Task: estimate the transition-state theory on optB88-vdW//r2SCAN+rVV10 result for H2O adsorbed on a full inhibitor layer of butyltrihydroxysilane (bound by Si(nBu)(OH)3 + H* → SiC4H11O2* + H2O; 2.8 per nm²) on amorphous SiO2 with 4.1 OH/nm² (A = 1.45 nm², P = 10 Pa) (remark: r2SCAN+rVV10 missed its lab check on layers' densities and losses; one patch of a glass that a learned potential made; the slab has a lower form).
Answer: common logarithm of the fraction of sites occupied by the intact molecule at equilibrium at 250 °C, disregarding reactions -3.8

Q: What does transition-state theory on r2SCAN+rVV10 give for RuO4 adsorbed on hydroxyl-covered (-111) face of monoclinic-phase HfO2 with 2.3 singly coordinated and 2.3 bridging OH species per nm² (A = 1.31 nm², P = 10 Pa) (remark: not checked against measurements)?
A: The common logarithm of the fraction of sites occupied by the intact molecule at equilibrium at 250 °C, disregarding reactions is -0.3.